DFT results

Task: estimate the DFT-r2SCAN result for rhodium interstitial in amorphous La2O3 (q = +3, ensemble mean over amorphous models, lowest-energy site in each) (remark: this method missed its lab check; a learned potential made the glass).
Answer: first-neighbour distance of the Rh atom 1.90 Å